First-principles data

Compound  System  Functional  Remark  O K-edge absorption onset at a cross section of 0.25 Mb [eV]  Center of gravity of the O K-edge absorption from 528 to 548 eV [eV]  Energy position of peak 1 of 4 in the O K-edge X-ray absorption near-edge structure [eV]  O K-edge absorption peak energy (2nd of 4 peaks) [eV]  E_peak (O K-edge absorption, peak 3 of 4) [eV]  Oxygen K-edge absorption peak energy (4th of 4 peaks) [eV]
amorphous InGaZnO4 quenched at 270 K/ps  O atom (neighbours Zn at 2.00 Å (which has 4 O), In at 2.04 Å (5 O), Ga at 2.04 Å (5 O), In at 2.33 Å (5 O); 2.92 Å from the defect) at an O vacancy (charge 0; the missing O was bonded to 2 In and 2 Zn; nearest metals Zn at 1.7 Å, In at 1.9 Å, In at 2.1 Å, Zn at 2.6 Å and Zn at 3.2 Å), 1 eV broadening, energy scale calibrated to ZnO's measured peak  LAK with a full core hole on r²SCAN geometries  such values missed their lab check; a learned potential made the glass  530.87  538.85  533.8  535.1  540.7  545.9